Relaxed structures from a DFT study of Al on Ti's site next to F on O's site in SrTiO3 (I4/mcm); on the O site with 2 Ti at 1.96 Å and 4 Sr at 2.76 Å

They can include metastable forms, forms that only their symmetry keeps from distorting, and reference structures, such as a clean host or a free molecule. Many lattices were held, and may come from another functional. Learned potentials proposed many of the starting structures, and made any amorphous part.

A supercell with the defect (1 Al, 1 F, 77 O, 26 Sr and 25 Ti atoms), relaxed in r2SCAN:
130
Lattice="11.0356 -5.5178 0 8.2767 8.2767 3.913 -2.7588 2.759 11.7386" pbc="T T T"
O 8.236 -2.7 1.926
O 5.587 -0.053 1.931
O 11.104 -0.056 1.931
O 2.718 2.818 1.928
Sr 11.047 -2.747 1.965
Sr 2.783 0.01 1.965
Sr 8.28 -0.015 1.962
Sr 5.509 2.767 1.965
O 9.684 -4.154 3.748
O 1.374 1.361 3.822
O 4.15 1.375 3.808
O 9.671 1.382 3.811
O 15.189 1.383 3.813
O 9.633 6.929 3.839
Ti 8.28 -2.763 3.935
O 4.152 -1.376 3.885
O 9.674 -1.381 3.886
Ti 5.519 0.003 3.931
Ti 11.034 0.006 3.93
O 6.912 1.381 3.881
O 12.431 1.379 3.88
Ti 2.785 2.787 3.924
Ti 8.27 2.764 3.926
Ti 13.773 2.783 3.931
O 4.149 4.134 3.885
O 9.667 4.147 3.882
O 15.194 4.136 3.884
Ti 5.564 5.59 3.929
Ti 10.979 5.575 3.95
O 6.937 6.931 3.908
O 6.917 -1.38 3.972
O 12.425 -1.381 3.971
O 6.913 4.144 3.959
O 12.428 4.145 3.963
F 8.344 8.222 5.742
O 8.37 -2.834 5.836
O 5.477 0.063 5.843
O 10.999 0.062 5.845
O 2.812 2.684 5.839
O 8.343 2.713 5.841
O 13.861 2.709 5.846
O 5.475 5.569 5.841
O 11 5.574 5.843
Sr 11.042 -2.725 5.897
Sr 2.786 0.009 5.894
Sr 8.276 0.002 5.88
Sr 13.806 0.012 5.87
Sr 5.518 2.779 5.872
Sr 11.032 2.771 5.877
Sr 16.543 2.762 5.871
Sr 8.271 5.512 5.874
Sr 13.801 5.518 5.871
O 6.917 -1.377 7.708
O 1.399 4.147 7.721
O 6.915 4.147 7.724
O 12.426 4.148 7.728
O 6.93 6.915 7.732
O 9.672 -1.373 7.79
Ti 5.522 0.001 7.845
Ti 11.032 0.001 7.841
O 1.392 1.381 7.799
O 6.914 1.384 7.799
O 12.43 1.385 7.807
Ti 2.761 2.764 7.844
Ti 8.275 2.763 7.841
Ti 13.791 2.76 7.842
O 4.156 4.143 7.792
O 9.67 4.147 7.794
O 15.191 4.14 7.797
Ti 5.523 5.527 7.838
Ti 11.037 5.52 7.846
O 9.653 6.918 7.815
Ti 8.266 -2.765 7.865
O 4.158 1.385 7.882
O 9.674 1.388 7.877
O 15.192 1.387 7.877
Ti 8.282 8.297 7.951
O 5.605 5.489 9.748
O 11.08 5.49 9.749
O 8.236 -2.699 9.769
O 5.6 -0.064 9.756
O 11.091 -0.061 9.76
Sr 2.772 0.002 9.816
Sr 8.282 -0.006 9.793
Sr 5.523 2.749 9.8
Sr 11.033 2.747 9.802
Sr -0.001 2.767 9.803
O 2.715 2.818 9.753
O 8.24 2.822 9.756
O 13.759 2.819 9.757
Sr 2.747 5.511 9.803
Sr 8.279 5.497 9.809
Sr 13.795 5.515 9.798
Sr 5.487 8.28 9.814
O 8.229 8.344 9.757
Al 8.279 -2.753 11.619
O 4.149 1.379 11.634
O 9.661 1.376 11.634
O 4.151 6.902 11.638
O 9.665 6.91 11.638
O 9.637 -1.412 11.735
O 1.382 1.389 11.709
O 6.911 1.382 11.708
O 12.424 1.388 11.712
O 4.155 4.145 11.698
O 9.672 4.142 11.71
O 15.193 4.145 11.708
O 6.916 6.908 11.713
O 12.429 6.905 11.706
O 6.942 -1.406 11.809
Ti 5.578 -0.058 11.763
Ti 10.992 -0.064 11.757
Ti 2.785 2.732 11.754
Ti 8.284 2.749 11.758
Ti 13.771 2.736 11.754
O 1.388 4.143 11.791
O 6.913 4.145 11.788
O 12.428 4.153 11.778
Ti 5.519 5.516 11.757
Ti 11.032 5.522 11.761
Ti 8.278 8.281 11.813
O 6.92 9.662 11.798
O 13.865 2.722 13.672
Sr 11.048 2.754 13.711
Sr 8.273 5.52 13.72
Sr 13.795 5.514 13.706
O 5.48 5.575 13.666
O 10.996 5.58 13.666
O 8.338 8.237 13.682
Sr 5.503 8.285 13.71
